{"formula": "scission of surface-bound Al(CH3)3 into surface-bound Al(CH3)2 and CH3 on Ru(10-15) predosed with Al to 5.9 atoms/nm²", "case": "supercell area of 1.35 nm²", "xc": "harmonic transition-state theory on r²SCAN+rVV10//rev-vdW-DF2", "remark": "the same calculation in rev-vdW-DF2 missed its lab check on clean surfaces' barriers; no saddle, as the path falls straight to the products; may be too fast, as any rise to the separated fragments isn't counted; further bonds break past the saddle", "log10 of the probability of reaction per surface impingement from the gas at 300 °C": 0.0}